Calculated properties

According to hybrid DFT (HSE06), a vacancy–vacancy defect pair (V_Ga–V_N) in alpha-GaN (charge +3, spin 3/2, about Cs symmetry, nucleus: Ga with 4 N at 1.93 to 1.94 Å, 1.93 Å from the atom with the most spin) (remark: a state with opposed spins is lower; the ground state is unsure) has a ⁶⁹Ga nuclear quadrupole coupling eQV_zz/h of -6.19 MHz, an EFG asymmetry (V_xx − V_yy)/V_zz of 0.05, a spin density integrated over the atom's Voronoi cell of -0.004 electrons, a net s-electron spin within the atom's projector augmented-wave sphere of -0.006 electrons, a local p-channel spin population (PAW-sphere projection) of -0.011 electrons and a d-orbital spin population in the atom's PAW sphere of 0.010 electrons.